Formula; Symmetry; Method; Result
BaYPt2; P4/mmm; r²SCAN; "mean atoms-in-molecules (AIM) charge on Ba 1.18 e; mean atoms-in-molecules (AIM) charge on Y 1.78 e; mean atoms-in-molecules (AIM) charge on Pt -1.48 e"
Pd6AuGa2; Fmmm; r²SCAN; "mean atoms-in-molecules (AIM) charge on Pd -0.20 e; mean atoms-in-molecules (AIM) charge on Au -0.27 e; mean atoms-in-molecules (AIM) charge on Ga 0.74 e"
CaNi6Zn6; Immm; r²SCAN; "mean atoms-in-molecules (AIM) charge on Ca 1.36 e; mean atoms-in-molecules (AIM) charge on Ni -0.35 e; mean atoms-in-molecules (AIM) charge on Zn 0.12 e"
Cu2U3S7; P6_3; r²SCAN; "mean atoms-in-molecules (AIM) charge on Cu 0.48 e; mean atoms-in-molecules (AIM) charge on U 2.10 e; mean atoms-in-molecules (AIM) charge on S -1.04 e"
La2Zn4InSi3; P-4m2; r²SCAN; "mean atoms-in-molecules (AIM) charge on La 1.49 e; mean atoms-in-molecules (AIM) charge on Zn -0.10 e; mean atoms-in-molecules (AIM) charge on In -0.21 e; mean atoms-in-molecules (AIM) charge on Si -0.78 e"
Y9In3C2; P-3m1; r²SCAN; "mean atoms-in-molecules (AIM) charge on Y 1.41 e; mean atoms-in-molecules (AIM) charge on In -2.40 e; mean atoms-in-molecules (AIM) charge on C -2.42 e"
SrLaPd2In4; Amm2; r²SCAN; "mean atoms-in-molecules (AIM) charge on Sr 1.34 e; mean atoms-in-molecules (AIM) charge on La 1.44 e; mean atoms-in-molecules (AIM) charge on Pd -1.09 e; mean atoms-in-molecules (AIM) charge on In -0.15 e"
ordered Hf0.5Ti1.5Mn; P4/mmm; r²SCAN; "mean atoms-in-molecules (AIM) charge on Hf -0.31 e; mean atoms-in-molecules (AIM) charge on Ti 0.84 e; mean atoms-in-molecules (AIM) charge on Mn -1.10 e"
Na2Sc2ThTe6; C2/m; r2SCAN+rVV10; "mean atoms-in-molecules (AIM) charge on Na 0.85 e; mean atoms-in-molecules (AIM) charge on Sc 1.71 e; mean atoms-in-molecules (AIM) charge on Th 2.05 e; mean atoms-in-molecules (AIM) charge on Te -1.20 e"
Sr6Ca2CoFe7O24; Cmm2; r2SCAN+U; "mean atoms-in-molecules (AIM) charge on Sr 1.63 e; mean atoms-in-molecules (AIM) charge on Ca 1.65 e; mean atoms-in-molecules (AIM) charge on Co 1.77 e; mean atoms-in-molecules (AIM) charge on Fe 1.97 e; mean atoms-in-molecules (AIM) charge on O -1.19 e"
CrMn4Co10Ga5; R-3m; r²SCAN; "mean atoms-in-molecules (AIM) charge on Cr 0.74 e; mean atoms-in-molecules (AIM) charge on Mn 0.53 e; mean atoms-in-molecules (AIM) charge on Co -0.38 e; mean atoms-in-molecules (AIM) charge on Ga 0.19 e"
CeY3S6; P2_1/m; r²SCAN; "mean atoms-in-molecules (AIM) charge on Ce 1.91 e; mean atoms-in-molecules (AIM) charge on Y 2.04 e; mean atoms-in-molecules (AIM) charge on S -1.34 e"
HfTi2Pd4As4; Pm; r²SCAN; "mean atoms-in-molecules (AIM) charge on Hf 1.73 e; mean atoms-in-molecules (AIM) charge on Ti 1.48 e; mean atoms-in-molecules (AIM) charge on Pd -0.44 e; mean atoms-in-molecules (AIM) charge on As -0.73 e"
Ce2Al3Ge4; Cmce; r²SCAN; "mean atoms-in-molecules (AIM) charge on Ce 1.38 e; mean atoms-in-molecules (AIM) charge on Al 1.39 e; mean atoms-in-molecules (AIM) charge on Ge -1.73 e"
Na6MnSe4; P6_3mc; r2SCAN+rVV10; "mean atoms-in-molecules (AIM) charge on Na 0.84 e; mean atoms-in-molecules (AIM) charge on Mn 1.01 e; mean atoms-in-molecules (AIM) charge on Se -1.51 e"
RbLaPo2; R-3m; r2SCAN+rVV10; "mean atoms-in-molecules (AIM) charge on Rb 0.77 e; mean atoms-in-molecules (AIM) charge on La 1.70 e; mean atoms-in-molecules (AIM) charge on Po -1.23 e"
Heusler YPd2In; -; r²SCAN; "mean atoms-in-molecules (AIM) charge on Y 1.74 e; mean atoms-in-molecules (AIM) charge on Pd -0.98 e; mean atoms-in-molecules (AIM) charge on In 0.22 e"
Li2Cr2O7·2H2O; C2/c; r²SCAN; "mean atoms-in-molecules (AIM) charge on Li 0.92 e; mean atoms-in-molecules (AIM) charge on Cr 2.19 e; mean atoms-in-molecules (AIM) charge on O -0.97 e; mean atoms-in-molecules (AIM) charge on H 0.62 e"
Zn3B7O13Cl; R3c; r²SCAN; "mean atoms-in-molecules (AIM) charge on Zn 1.40 e; mean atoms-in-molecules (AIM) charge on B 2.44 e; mean atoms-in-molecules (AIM) charge on O -1.58 e; mean atoms-in-molecules (AIM) charge on Cl -0.66 e"
CaMg2Bi2; P-3m1; r2SCAN+rVV10; "mean atoms-in-molecules (AIM) charge on Ca 1.43 e; mean atoms-in-molecules (AIM) charge on Mg 1.53 e; mean atoms-in-molecules (AIM) charge on Bi -2.24 e"
Na6SeO6; R-3; r²SCAN; "mean atoms-in-molecules (AIM) charge on Na 0.85 e; mean atoms-in-molecules (AIM) charge on Se 2.70 e; mean atoms-in-molecules (AIM) charge on O -1.30 e"
YCo2Al; Pmma; r²SCAN; "mean atoms-in-molecules (AIM) charge on Y 1.54 e; mean atoms-in-molecules (AIM) charge on Co -0.74 e; mean atoms-in-molecules (AIM) charge on Al -0.06 e"
HfCoZn11; C2/m; r²SCAN; "mean atoms-in-molecules (AIM) charge on Hf 1.51 e; mean atoms-in-molecules (AIM) charge on Co -0.35 e; mean atoms-in-molecules (AIM) charge on Zn -0.11 e"
CdPdTeO6; P-31c; r²SCAN; "mean atoms-in-molecules (AIM) charge on Cd 1.46 e; mean atoms-in-molecules (AIM) charge on Pd 1.53 e; mean atoms-in-molecules (AIM) charge on Te 3.37 e; mean atoms-in-molecules (AIM) charge on O -1.06 e"